Simulation summary

When H interstitial in amorphous In-Hf-O (In:Hf = 5:1) is calculated with HISS (remark: a learned potential made the glass; not checked against measurements; some of its traps are shallow in r2SCAN, and may ionise in a larger cell), the standard deviation across sites of the energy of a hydroxyl next to two trapped electrons relative to the hydride in charge state -1 is 0.43 eV.